Computed values

1. Al(CH3CH(CH2)CH3)(Me-amd) adsorbed on Al/Ir-terminated IrAl(110), Me-amd: N,N'-dimethylacetamidinate: rev-vdW-DF2 nearest-neighbour Al_ads–Ir_surf distance 2.44 Å, minimum Al-Al bond length between adsorbate and surface 2.92 Å, nearest-neighbour N_ads–Al_surf distance 2.13 Å, longest intra-adsorbate Al-C bond length 2.44 Å, longest intra-adsorbate C-C bond length 1.53 Å, adsorbate C–H bond length 1.15 Å
2. AlMe2(OiPr) adsorbed on bare Ir(111), molecular adsorption, coverage 0.98 nm⁻²: r2SCAN+rVV10 (remark: partly dissociated, with a bond stretched by over 18%) shortest interfacial Al-Ir bond, adsorbate Al to substrate Ir 2.47 Å, shortest interfacial C-Ir bond, adsorbate C to substrate Ir 2.16 Å, shortest interfacial O-Ir bond, adsorbate O to substrate Ir 2.15 Å, largest Δr(Al–C) upon adsorption 0.379 Å, largest Δr(Al–O) upon adsorption 0.098 Å, largest Δr(C–O) upon adsorption 0.024 Å